Crystal & Space group & Case & Theory & Remark & Result \\
\hline
BeAlAsPo & Pmm2 & temperature: 300 & Boltzmann equation in PET-MAD, on a structure that the potential relaxed and DFT didn't & - & MLIP-BTE fraction of phonon thermal conductivity arising from intermode tunneling at 300 K 0.00 %; τ_4ph⁻¹/τ_tot⁻¹ for heat-carrying phonons at T = 300 K (machine-learned potential, Boltzmann equation) 9.0 %; phonon MFP at 50% of cumulative κL at 300 K from the Boltzmann transport equation with an MLIP 248.1 nm; κ_lat (a axis, 300 K, MLIP-BTE) 52.27 W/m-K; lattice thermal conductivity κb at 300 K from BTE calculations with an ML potential 41.22 W/m-K; κL,c(300 K) from MLIP + phonon BTE 32.54 W/m-K \\
GaClF2 & Imma & non-spin-polarized & r2SCAN+rVV10 & - & enthalpy of formation -2.28 eV/atom \\
FeO & I-4m2 & double counting: following, bands: pbesol, kelvin: 600, wavelength: 633 & PBEsol+DMFT at 600 K with no U on the anions & as a metal, which may be false & energy gap of the paramagnetic state in the DFT+DMFT calculation of optical properties 0.0 eV; reflectance at a wavelength of 633 nm from dynamical mean-field theory 12 %; optical absorption coefficient α at λ = 633 nm (DMFT) 3.0 per μm; ratio of DMFT to DFT optical spectral weight up to 0.5 eV 5 %; α_sol (flat metal surface, DMFT) 89 %; visible light transmittance of a 10 nm metal film (DMFT) 88 % \\
MgHfSe2 & P6_3/mmc & temperature: 300 & r2SCAN+rVV10 & - & largest eigenvalue of κ_lat (r2SCAN, phonon BTE, T = 300 K) 10.57 W/m-K; lattice contribution to the thermal conductivity at 300 K (directional average, single isotope per element, r2SCAN + BTE) 10.53 W/m-K; Γ_4ph/Γ_total of heat-carrying phonons at 300 K (r2SCAN, BTE) 4.9 %; Λ at κ_cum/κL = 0.5 (r2SCAN phonon BTE, 300 K) 48.1 nm; lattice contribution to the thermal conductivity along a at 300 K (Boltzmann transport, r2SCAN functional) 9.75 W/m-K; b-axis lattice thermal conductivity at 300 K from the Boltzmann transport equation with r2SCAN 9.75 W/m-K \\
ZnAl10O16 & R3m & - & DFT-HSE06 & - & aa component of the lattice thermal conductivity tensor at 300 K (phonon Boltzmann equation, DFT-HSE06) 21.64 W/m-K; lattice thermal conductivity κb at 300 K from HSE06 BTE calculations 21.64 W/m-K; κL,c (300 K, BTE, HSE06) 21.49 W/m-K; Λ at κ_cum/κL = 0.5 (HSE06 phonon BTE, 300 K) 107.2 nm; average isotopically pure lattice thermal conductivity at 300 K (BTE, HSE06) 22.14 W/m-K; 4-phonon scattering normalised by total scattering for heat-transporting modes at 300 K (phonon Boltzmann equation, HSE06 hybrid DFT) 2.3 % \\
Hf4Ta5C6 & Cm & - & DFT-PBEsol & - & cell volume per atom 13.3 Å³/atom \\
ZnSiAs2 & Pna2_1 & - & r2SCAN+rVV10 & - & cell volume per atom 21.3 Å³/atom \\
Ca2HBr2F & P42/nmc & - & r2SCAN+rVV10 & - & net magnetization 0.00 μ_B/atom \\
BiInS2 & I-42d & - & r2SCAN+rVV10 & - & volumetric mass density 5.32 g/cm³; formation energy ΔEcp relative to the most competing phases 198 meV per atom; E_coh per atom 3.22 eV/atom; DOS at the Fermi level 0.02 per eV per atom \\
Li3MgNiO2F3(001) surface & P4/nmm & - & DFT-r2SCAN & - & surface energy per unit area 0.47 J/m2 \\
Ca4LaBiTa2O12 & P1 & - & DFT-r2SCAN & - & bulk elastic modulus 129 GPa \\
Cs2TlAs7 & P2_12_12_1 & - & r2SCAN+rVV10 & - & cell volume per atom 33.2 Å³/atom \\